Simulation summary

crystal & space group & case & theory & result \\
\hline
Ta$_8$PdPt & #2 & - & r2SCAN meta-GGA & density of states within about 0.4 eV of the Fermi energy 0.772 states/eV per atom; Voigt–Reuss–Hill shear modulus 71.83 GPa; Young's modulus (Voigt–Reuss–Hill average) 194.1 GPa; alloy formation enthalpy from the I4/m parent compounds Ta$_4$Pt and Ta$_4$Pd -2.026 meV per atom; Poisson's ratio (Hill) 0.351; longitudinal acoustic velocity (polycrystalline average) 4.328 km/s \\
fluorite-type platinum dialuminide & #225 & Lu replacing Pt, substitution level 1/16 & DFT-LDA & density of states within about 0.4 eV of the Fermi energy 0.377 states/eV per atom \\